Relaxed structures from a DFT study of the reaction TiCl4 → TiCl3* + Cl* (dissociative adsorption) on bare MgO(100)

They can include metastable forms and reference structures, such as a clean host or a free molecule. Learned potentials proposed many of the starting structures, and made any amorphous part.

A slab (Cl4Mg48O48Ti), relaxed in r2SCAN+rVV10 with the first 32 atoms held:
101
Lattice="11.8655 0 0 0 11.8655 0 0 0 22.5" pbc="T T F"
O 1.464 1.476 6
O 4.431 1.476 6
O 7.397 1.476 6
O 10.364 1.476 6
Mg 2.948 2.96 6.04
Mg 5.915 2.96 6.04
Mg 8.881 2.96 6.04
Mg 11.847 2.96 6.04
O 1.464 4.442 6
O 4.431 4.442 6
O 7.397 4.442 6
O 10.364 4.442 6
Mg 2.948 5.926 6.04
Mg 5.915 5.926 6.04
Mg 8.881 5.926 6.04
Mg 11.847 5.926 6.04
O 1.464 7.408 6
O 4.431 7.408 6
O 7.397 7.408 6
O 10.364 7.408 6
Mg 2.948 8.892 6.04
Mg 5.915 8.892 6.04
Mg 8.881 8.892 6.04
Mg 11.847 8.892 6.04
O 1.464 10.375 6
O 4.431 10.375 6
O 7.397 10.375 6
O 10.364 10.375 6
Mg 2.948 11.859 6.04
Mg 5.915 11.859 6.04
Mg 8.881 11.859 6.04
Mg 11.847 11.859 6.04
Mg 7.397 4.442 8.032
Mg 1.465 1.473 8.117
Mg 4.422 1.467 8.117
Mg 7.397 1.481 8.144
Mg 10.373 1.467 8.117
O 2.95 2.958 8.114
O 11.845 2.958 8.115
Mg 1.465 4.442 8.114
Mg 4.436 4.443 8.144
Mg 10.359 4.442 8.144
O 2.95 5.927 8.114
O 11.845 5.927 8.114
Mg 1.465 7.412 8.118
Mg 4.422 7.418 8.117
Mg 7.397 7.404 8.144
Mg 10.373 7.418 8.117
O 2.944 8.896 8.109
O 5.913 8.89 8.114
O 8.882 8.89 8.114
O 11.851 8.896 8.109
Mg 1.465 10.375 8.11
Mg 4.428 10.375 8.117
Mg 7.397 10.375 8.114
Mg 10.367 10.375 8.117
O 2.944 11.854 8.109
O 5.913 11.86 8.114
O 8.882 11.86 8.114
O 11.851 11.854 8.109
O 5.939 2.984 8.166
O 8.855 2.984 8.166
O 5.939 5.901 8.166
O 8.855 5.9 8.166
O 4.394 1.439 10.203
O 10.401 1.439 10.203
O 1.465 1.476 10.229
O 7.397 1.483 10.212
Mg -0.001 2.956 10.204
Mg 2.93 2.957 10.204
O 1.465 4.443 10.229
O 4.439 4.443 10.212
O 10.356 4.443 10.212
Mg -0.001 5.928 10.204
Mg 2.93 5.929 10.204
O 1.465 7.409 10.229
O 4.394 7.446 10.203
O 7.397 7.401 10.212
O 10.401 7.446 10.203
Mg 2.94 8.9 10.197
Mg 5.912 8.909 10.204
Mg 8.883 8.909 10.204
Mg 11.855 8.9 10.197
O 1.465 10.375 10.228
O 4.431 10.375 10.229
O 7.397 10.375 10.228
O 10.364 10.375 10.229
Mg 5.911 11.841 10.204
Mg 8.883 11.84 10.204
Mg 2.94 11.85 10.197
Mg 11.855 11.85 10.197
Mg 5.8 2.845 10.303
Mg 8.995 2.845 10.302
Mg 5.8 6.04 10.302
Mg 8.995 6.04 10.302
O 7.398 4.443 10.77
Ti 7.398 4.443 12.539
Cl 5.785 2.83 12.951
Cl 9.01 2.83 12.95
Cl 5.785 6.054 12.952
Cl 9.01 6.054 12.953

A slab (Cl4Mg48O48Ti), relaxed in r2SCAN+rVV10 with the first 32 atoms held:
101
Lattice="11.8655 0 0 0 11.8655 0 0 0 22.5" pbc="T T F"
O 1.464 1.476 6
O 4.431 1.476 6
O 7.397 1.476 6
O 10.364 1.476 6
Mg 2.948 2.96 6.04
Mg 5.915 2.96 6.04
Mg 8.881 2.96 6.04
Mg 11.847 2.96 6.04
O 1.464 4.442 6
O 4.431 4.442 6
O 7.397 4.442 6
O 10.364 4.442 6
Mg 2.948 5.926 6.04
Mg 5.915 5.926 6.04
Mg 8.881 5.926 6.04
Mg 11.847 5.926 6.04
O 1.464 7.408 6
O 4.431 7.408 6
O 7.397 7.408 6
O 10.364 7.408 6
Mg 2.948 8.892 6.04
Mg 5.915 8.892 6.04
Mg 8.881 8.892 6.04
Mg 11.847 8.892 6.04
O 1.464 10.375 6
O 4.431 10.375 6
O 7.397 10.375 6
O 10.364 10.375 6
Mg 2.948 11.859 6.04
Mg 5.915 11.859 6.04
Mg 8.881 11.859 6.04
Mg 11.847 11.859 6.04
Mg 7.397 4.442 8.032
Mg 1.465 1.473 8.117
Mg 4.422 1.467 8.117
Mg 7.398 1.481 8.144
Mg 10.373 1.467 8.117
O 2.95 2.958 8.114
O 11.845 2.958 8.114
Mg 1.465 4.442 8.114
Mg 4.436 4.442 8.144
Mg 10.359 4.442 8.144
O 2.95 5.927 8.114
O 11.845 5.927 8.114
Mg 1.465 7.412 8.118
Mg 4.422 7.418 8.117
Mg 7.397 7.404 8.144
Mg 10.373 7.418 8.117
O 2.943 8.896 8.108
O 5.913 8.89 8.114
O 8.882 8.89 8.114
O 11.851 8.896 8.109
Mg 1.465 10.375 8.11
Mg 4.428 10.375 8.117
Mg 7.397 10.375 8.114
Mg 10.367 10.375 8.117
O 2.943 11.854 8.108
O 5.913 11.861 8.114
O 8.882 11.861 8.114
O 11.851 11.854 8.108
O 5.94 2.985 8.167
O 8.856 2.984 8.166
O 5.939 5.901 8.166
O 8.856 5.9 8.166
O 4.394 1.439 10.203
O 10.401 1.439 10.203
O 1.465 1.476 10.228
O 7.397 1.484 10.212
Mg -0.001 2.956 10.204
Mg 2.93 2.956 10.203
O 1.465 4.442 10.228
O 4.439 4.442 10.211
O 10.356 4.443 10.211
Mg -0.001 5.928 10.204
Mg 2.93 5.928 10.204
O 1.465 7.409 10.229
O 4.394 7.446 10.203
O 7.397 7.401 10.211
O 10.401 7.446 10.203
Mg 2.94 8.9 10.197
Mg 5.911 8.91 10.203
Mg 8.883 8.91 10.204
Mg 11.855 8.9 10.197
O 1.465 10.375 10.228
O 4.431 10.375 10.228
O 7.397 10.375 10.228
O 10.364 10.375 10.229
Mg 5.911 11.841 10.204
Mg 8.883 11.841 10.203
Mg 2.94 11.85 10.197
Mg 11.855 11.85 10.197
Mg 5.8 2.845 10.302
Mg 8.995 2.845 10.302
Mg 5.8 6.04 10.302
Mg 8.994 6.039 10.301
O 7.398 4.443 10.769
Ti 7.398 4.443 12.539
Cl 5.785 2.831 12.95
Cl 9.011 2.831 12.951
Cl 5.786 6.056 12.95
Cl 9.008 6.056 12.952

A slab (Cl4Mg48O48Ti), relaxed in r2SCAN+rVV10 with the first 32 atoms held:
101
Lattice="11.8655 0 0 0 11.8655 0 0 0 22.5" pbc="T T F"
O 1.464 1.476 6
O 4.431 1.476 6
O 7.397 1.476 6
O 10.364 1.476 6
Mg 2.948 2.96 6.04
Mg 5.915 2.96 6.04
Mg 8.881 2.96 6.04
Mg 11.847 2.96 6.04
O 1.464 4.442 6
O 4.431 4.442 6
O 7.397 4.442 6
O 10.364 4.442 6
Mg 2.948 5.926 6.04
Mg 5.915 5.926 6.04
Mg 8.881 5.926 6.04
Mg 11.847 5.926 6.04
O 1.464 7.408 6
O 4.431 7.408 6
O 7.397 7.408 6
O 10.364 7.408 6
Mg 2.948 8.892 6.04
Mg 5.915 8.892 6.04
Mg 8.881 8.892 6.04
Mg 11.847 8.892 6.04
O 1.464 10.375 6
O 4.431 10.375 6
O 7.397 10.375 6
O 10.364 10.375 6
Mg 2.948 11.859 6.04
Mg 5.915 11.859 6.04
Mg 8.881 11.859 6.04
Mg 11.847 11.859 6.04
Mg 7.387 4.422 8.029
Mg 1.481 1.47 8.123
Mg 4.441 1.488 8.138
Mg 7.355 1.476 8.137
Mg 10.382 1.457 8.114
O 2.955 2.959 8.121
O 5.953 2.984 8.123
O 11.831 2.971 8.144
Mg 1.476 4.444 8.139
Mg 10.38 4.444 8.122
O 2.958 5.928 8.121
Mg 1.463 7.401 8.137
Mg 4.411 7.416 8.122
Mg 7.359 7.442 8.096
Mg 10.396 7.423 8.119
O 2.941 8.89 8.113
O 5.896 8.898 8.1
O 8.874 8.888 8.112
O 11.848 8.892 8.111
Mg 1.467 10.373 8.114
Mg 4.417 10.384 8.112
Mg 7.387 10.386 8.11
Mg 10.366 10.376 8.113
O 2.94 11.852 8.107
O 5.908 11.853 8.11
O 8.877 11.862 8.111
O 11.851 11.852 8.105
O 8.876 2.996 8.172
Mg 4.461 4.419 8.16
O 5.955 5.905 8.166
O 8.865 5.896 8.153
O 11.827 5.908 8.157
Mg 8.82 6.218 10.125
O 4.389 1.43 10.193
O 7.373 1.446 10.206
O 10.39 1.434 10.179
O 1.47 1.456 10.231
Mg 8.874 2.73 10.204
Mg 0.067 2.904 10.246
Mg 2.968 2.949 10.237
O 1.505 4.424 10.211
O 4.499 4.467 10.221
Mg 2.948 5.918 10.218
O 1.474 7.42 10.235
O 4.401 7.436 10.236
O 10.361 7.44 10.194
O 7.319 7.454 10.165
Mg 2.933 8.9 10.211
Mg 5.885 8.93 10.192
Mg 11.849 8.899 10.208
Mg 8.872 8.954 10.21
O 1.455 10.37 10.226
O 4.421 10.37 10.222
O 7.389 10.377 10.22
O 10.358 10.374 10.223
Mg 2.941 11.849 10.208
Mg 5.892 11.846 10.215
Mg 8.875 11.821 10.202
Mg 11.853 11.84 10.198
Mg 5.809 6.029 10.286
Mg 0.068 5.955 10.389
O 10.427 4.39 10.466
Mg 5.78 2.809 10.654
O 8.004 4.505 10.897
Ti 9.452 4.594 12.108
Cl 5.663 2.938 12.947
Cl 11.586 5.38 12.896
Cl 9.332 2.594 13.033
Cl 8.554 6.479 13.004
